Calculated properties

hydroxylated hexagonal La2O3(0001), with 10.0 OH per nm², surface O atom (bonded to 3 La, and to Al of the adsorbate; 0.7 Å below the adsorbate-free surface's top heavy atom) beside the adsorbed product of the step O-AlMe(OiPr)* + H2O → O-Al(OH)(OiPr)* + CH4 (earlier: AlMe2(OiPr) monomer binds at O-H and loses Me as CH4), coverage 0.83 per nm²
functional: r2SCAN ΔSCF on r2SCAN+rVV10 geometries
remark: its lab check passed, but had no case like this; one of several forms of this termination; the surface is metastable, as it has a lower form; the product may have lower forms; a little less sure, as it converged slowly
E_B(O 1s) (adsorbate-free surface E_vac = 0, calibrated to one experimental line): 532.96 eV

hydroxyl-covered monoclinic ZrO2(-111) with a bridging OH density of 4.5 × 10¹⁴ cm⁻², O atom (bonded to H and C; donating an H bond to O) of intact adsorbed EtCOOH, surface coverage 0.75 nm⁻²
functional: PBEsol ΔSCF on r2SCAN+rVV10 geometries
remark: its lab check passed, but had no case like this; at best metastable, as a reacted form is lower; a bond of the surface opens
E_B(O 1s) (adsorbate-free surface E_vac = 0, calibrated to one experimental line): 537.48 eV
O 1s BE shift from the substrate signal: 2.65 eV

α-cristobalite SiO2(101) slab with single (Q3) silanols at a coverage of 4.9 nm⁻², O atom (in C3H9O4Si; bonded to O and Si; accepting an H bond from O) of the adsorbed product of the step O-SiHMe(OEt)* + O3 → O-SiMe(OEt)(OOOH)* (earlier: SiHMe(OEt)2 binds at O-H and loses OEt as EtOH), surface coverage 0.61 nm⁻²
functional: HSE06 ΔSCF on r2SCAN+rVV10 geometries
remark: its lab check passed, but had no case like this; the product may have lower forms; less sure, as electrons probably drifted into a level that the hole pulls down
E_B(O 1s) (adsorbate-free surface E_vac = 0, calibrated to one experimental line): 538.91 eV
O 1s BE shift from the substrate signal: 0.96 eV

hydroxylated β-Ga2O3(010) (5.8 terminal OH/nm², 5.8 bridging OH/nm²), O atom (in C2H6GaO; bonded to C and Ga, and to Ga of the surface; accepting an H bond from O) of the adsorbed product of the step O-GaMe2* + N2O → O-GaMe(OMe)* + N2 (earlier: GaMe3 binds at O-H and loses Me as CH4), surface coverage 0.73 nm⁻²
functional: r2SCAN ΔSCF on r2SCAN+rVV10 geometries
remark: its lab check passed, but had no case like this; the product may have lower forms
E_B(O 1s) (adsorbate-free surface E_vac = 0, calibrated to one experimental line): 537.10 eV
O 1s BE shift from the substrate signal: 1.36 eV
initial-state term of ΔE_B(O 1s) relative to the substrate line: 0.81 eV
final-state (screening) contribution to the O 1s binding energy shift from the substrate line: 0.55 eV

amorphous HfO2 with 6.7 OH per nm², surface O atom (bonded to 3 Hf; 3.8 Å below the adsorbate-free surface's top heavy atom) beside reacted Al(NMe2)3 (turned into C6H19AlN3 (with H from the slab, on Hf and O)), coverage 0.84 per nm²
functional: HSE06 ΔSCF on r2SCAN+rVV10 geometries
remark: its lab check passed, but had no case like this; one small patch, and a learned potential made the glass; other products may be lower
E_B(O 1s) (adsorbate-free surface E_vac = 0, calibrated to one experimental line): 534.34 eV
O 1s BE shift from the substrate signal: -0.01 eV

hydroxylated α-Al2O3(0001), with 15.3 bridging OH per nm², O atom (in C3NiO3; bonded to C; one of 3 alike) of the adsorbed product of the step Ni(CO)4 → Ni(CO)3* + CO, coverage 0.73 per nm²
functional: PBEsol ΔSCF on r2SCAN+rVV10 geometries
remark: its lab check passed, but had no case like this; the product may have lower forms; less sure, as electrons probably drifted into a level that the hole pulls down
E_B(O 1s) (adsorbate-free surface E_vac = 0, calibrated to one experimental line): 538.15 eV
O 1s BE shift from the substrate signal: 3.80 eV

hydroxylated (0001) slab of wurtzite ZnO (bridging OH: 5.6 nm⁻²), surface O atom (bonded to H and 2 Zn; accepting an H bond from O; 0.1 Å above the adsorbate-free surface's top heavy atom) beside intact adsorbed SiH2I2, surface coverage 0.92 nm⁻²
functional: PBEsol ΔSCF on r2SCAN+rVV10 geometries
remark: its lab check passed, but had no case like this; the slab has an unscreened polarization field; the slab's own field lowers the top's lines by roughly 0.2 eV against the substrate's; at best metastable, as a reacted form is lower; a bond of the surface opens
E_B(O 1s) (adsorbate-free surface E_vac = 0, calibrated to one experimental line): 534.81 eV
O 1s BE shift from the substrate signal: 1.29 eV

Si(111), with one Cl on each top Si atom, O atom (in O2Ru; bonded to Ru) of reacted RuO4 (split into ClO2Ru (with Cl from the slab, on Si) and 2 × O (on Si)), coverage 0.87 per nm²
functional: r2SCAN ΔSCF on r2SCAN+rVV10 geometries
remark: its lab check passed, but had no case like this; other products may be lower; less sure, as electrons probably drifted into a level that the hole pulls down
E_B(O 1s) (adsorbate-free surface E_vac = 0, calibrated to one experimental line): 536.88 eV